CAM-B3LYP gives a neutral interstitial O atom in MgNiF5 (C2/c, no. 15) (supercell of 28 atoms) (remark: not the ground state) a calculated width of the largest electronic gap close to E_F of 6.005 eV, a calculated energy separation between the highest filled and lowest empty states of 6.005 eV, a net μ_spin per cell of 4 μ_B and a maximum atom-resolved spin moment of 0.906 μ_B.
r²SCAN+D3(BJ) gives a neutral interstitial Li atom in Y3CuSiSe7 (P6_3, no. 173) (supercell of 24 atoms) a calculated width of the largest electronic gap close to E_F of 1.726 eV and a calculated energy separation between the highest filled and lowest empty states of 0.000 eV.
SCAN0 predicts that a neutral Hg interstitial in HgZnSe2 (P3m1) (48-atom cell) has a calculated width of the largest electronic gap close to E_F of 1.331 eV and a calculated energy separation between the highest filled and lowest empty states of 1.331 eV.
GGA-PBEsol predicts that SrMn2F6 (C2/m, no. 12) (remark: not the ground state) has a calculated width of the largest electronic gap close to E_F of 1.818 eV and a calculated energy separation between the highest filled and lowest empty states of 1.818 eV.
vdW-DF3-opt2 gives CdZn2S3 (Imm2, no. 44) a calculated width of the largest electronic gap close to E_F of 1.434 eV and a calculated energy separation between the highest filled and lowest empty states of 1.434 eV.
AM05 predicts that BaTiO3 (C222_1, no. 20) has a calculated width of the largest electronic gap close to E_F of 2.035 eV and a calculated energy separation between the highest filled and lowest empty states of 2.035 eV. In experiments on BaTiO3 (P4mm), the band gap is 3.1 eV (bulk).
GGA-PBEsol predicts that Zn substituting for Tl in TlCdCl3 (Imma) (1 in 6) has a calculated width of the largest electronic gap close to E_F of 2.031 eV and a calculated energy separation between the highest filled and lowest empty states of 0.000 eV.
HSE06 hybrid DFT predicts that a neutral Te-site vacancy (site 3 of 3) in Cd2Hg2STe3 (P1, no. 1) (supercell of 32 atoms) has a calculated width of the largest electronic gap close to E_F of 1.299 eV and a calculated energy separation between the highest filled and lowest empty states of 1.299 eV.
HSE06 hybrid DFT gives Rb substituting for K in KAuH3 (I4/mmm) (1 in 8) a calculated width of the largest electronic gap close to E_F of 2.501 eV and a calculated energy separation between the highest filled and lowest empty states of 2.501 eV.
DFT-LDA predicts that a neutral Al vacancy in AlBNP (Pmc21) (64-atom cell) has a calculated width of the largest electronic gap close to E_F of 0.632 eV and a calculated energy separation between the highest filled and lowest empty states of 0.000 eV.
HSE06 hybrid DFT gives Al on the Si site (site 1 of 2) in keatite (SiO2) (1/12 substitution) a calculated width of the largest electronic gap close to E_F of 6.616 eV, a calculated energy separation between the highest filled and lowest empty states of 0.164 eV, a net μ_spin per cell of 1 μ_B and a maximum atom-resolved spin moment of 0.171 μ_B. Experimentally, undoped SiO2 (phase not stated) has a band gap of 9.0 eV (300 K).
HSE06 hybrid DFT gives Na on the Ba site in Ba2CaS3 (P-3m1, no. 164) (1/8 substitution) a calculated width of the largest electronic gap close to E_F of 3.123 eV and a calculated energy separation between the highest filled and lowest empty states of 0.000 eV.
HSE06 hybrid DFT predicts that Ba on the K site (site 3 of 3) in K2SO3 (P-3m1, no. 164) (1/12 substitution) (remark: doubtful: the cell's symmetry or starting geometry may have kept it from a lower structure) has a calculated width of the largest electronic gap close to E_F of 5.211 eV and a calculated energy separation between the highest filled and lowest empty states of 0.000 eV.
HSE06 hybrid DFT predicts that As on the Te site (site 2 of 3) in Cd2ZnTe3 (Cc, no. 9) (1/18 substitution) has a calculated width of the largest electronic gap close to E_F of 1.601 eV and a calculated energy separation between the highest filled and lowest empty states of 0.000 eV.
DD-RSH-CAM predicts that Sn on the Ge site (site 4 of 5) in Ge5Si7 (Pmm2, no. 25) (10% Sn doping) (remark: doubtful: differences from other cells or methods may come from unequal k-meshes, smearings or other settings) has a calculated width of the largest electronic gap close to E_F of 0.950 eV and a calculated energy separation between the highest filled and lowest empty states of 0.950 eV.
HSE06 hybrid DFT gives In4Al3P6As (P1, no. 1) a calculated width of the largest electronic gap close to E_F of 1.989 eV and a calculated energy separation between the highest filled and lowest empty states of 1.989 eV.